{"formula": "Ir2HgGa", "sg": "Pm-3m", "xc": "DFT-PBEsol", "cell volume per atom [Å³ per atom]": 15.3}